Computed values

Q: What does r2SCAN+rVV10 shifted to the HSE06 gap give for monoclinic ordered BaTe$_{0.2}$S$_{0.8}$ in C2/m, #12?
A: The long-wavelength limit of the optical refractive index n$_∞$ is 2.17, the high-frequency relative permittivity is 4.71, the n(589 nm) is 2.30, the long-wavelength refractive-index anisotropy is 0.005, the Δn(589 nm) is 0.010 and the E$_{onset}$ (direct absorption, α = 1/μm) is 2.75 eV.

Task: estimate the r2SCAN+rVV10 shifted to the HSE06 gap result for GdNHBr in P63mc.
Answer: long-wavelength limit of the optical refractive index n$_∞$ 2.02, high-frequency relative permittivity 4.09, n(589 nm) 2.07, long-wavelength refractive-index anisotropy 0.110, Δn(589 nm) 0.122 and ν$_d$ 34

Q: What does r2SCAN shifted to the HSE06 gap give for Li4Y3BiSe8 in R-3m?
A: The long-wavelength limit of the optical refractive index n$_∞$ is 2.63, the high-frequency relative permittivity is 6.92, the n(589 nm) is 2.86, the long-wavelength refractive-index anisotropy is 0.110, the Δn(589 nm) is 0.153 and the ν$_d$ is 8.9.

Q: What does r2SCAN+rVV10 shifted to the HSE06 gap give for RbInO in C2/m?
A: The long-wavelength limit of the optical refractive index n$_∞$ is 2.30, the high-frequency relative permittivity is 5.30, the n(589 nm) is 2.81, the long-wavelength refractive-index anisotropy is 0.266, the Δn(589 nm) is 0.553 and the E$_{onset}$ (direct absorption, α = 1/μm) is 1.78 eV.

Task: estimate the r2SCAN+U shifted to the HSE06 gap result for Rb3MnO3 in P21/c.
Answer: long-wavelength limit of the optical refractive index n$_∞$ 1.78, high-frequency relative permittivity 3.18, n(589 nm) 1.84, long-wavelength refractive-index anisotropy 0.129, Δn(589 nm) 0.163 and ν$_d$ 16

Task: estimate the r2SCAN shifted to the HSE06 gap result for BiMoO4Br in C2/m.
Answer: long-wavelength limit of the optical refractive index n$_∞$ 2.17, high-frequency relative permittivity 4.70, n(589 nm) 2.25, long-wavelength refractive-index anisotropy 0.200, Δn(589 nm) 0.231 and ν$_d$ 19

Experiment gives PbSe (Fm-3m) a refractive index of 4.59 (298 K, wavelengths above 3 um) and an electronic permittivity of 22.9 (low temperature).
Q: What does r2SCAN+rVV10 shifted to the HSE06 gap give for orthorhombic PbSe in Cmcm, #63?
A: The long-wavelength limit of the optical refractive index n$_∞$ is 3.85, the high-frequency relative permittivity is 14.8, the n(589 nm) is 4.98, the long-wavelength refractive-index anisotropy is 0.654, the Δn(589 nm) is 0.734 and the E$_{onset}$ (direct absorption, α = 1/μm) is 1.37 eV.

Task: estimate the r2SCAN shifted to the HSE06 gap result for monoclinic C$_6$Cs$_2$KMnN$_6$ in P2$_1$/c, #14.
Answer: long-wavelength limit of the optical refractive index n$_∞$ 1.59, high-frequency relative permittivity 2.52, n(589 nm) 1.61, long-wavelength refractive-index anisotropy 0.013, Δn(589 nm) 0.015 and E$_{onset}$ (direct absorption, α = 1/μm) 2.70 eV

Task: estimate the r2SCAN+U shifted to the HSE06 gap result for ZnSnVF6 in P-31c.
Answer: long-wavelength limit of the optical refractive index n$_∞$ 1.67, high-frequency relative permittivity 2.80, n(589 nm) 1.71, long-wavelength refractive-index anisotropy 0.001, Δn(589 nm) 0.001 and ν$_d$ 23

Task: estimate the r2SCAN shifted to the HSE06 gap result for monoclinic MgO$_8$S$_2$Sn in C2/m, #12.
Answer: long-wavelength limit of the optical refractive index n$_∞$ 1.75, high-frequency relative permittivity 3.06, n(589 nm) 1.78, long-wavelength refractive-index anisotropy 0.028, Δn(589 nm) 0.027 and ν$_d$ 39

Q: What does r2SCAN shifted to the HSE06 gap give for Na2CuAlAs2 in Ibam?
A: The long-wavelength limit of the optical refractive index n$_∞$ is 2.99, the high-frequency relative permittivity is 8.95, the n(589 nm) is 3.55, the long-wavelength refractive-index anisotropy is 0.250, the Δn(589 nm) is 0.364 and the E$_{onset}$ (direct absorption, α = 1/μm) is 1.75 eV.

Q: What does r2SCAN shifted to the HSE06 gap give for monoclinic CaO$_6$Pb$_2$Pu in P2$_1$/c, #14?
A: The long-wavelength limit of the optical refractive index n$_∞$ is 2.23, the high-frequency relative permittivity is 4.99, the n(589 nm) is 2.34, the long-wavelength refractive-index anisotropy is 0.133, the Δn(589 nm) is 0.153 and the E$_{onset}$ (direct absorption, α = 1/μm) is 2.51 eV.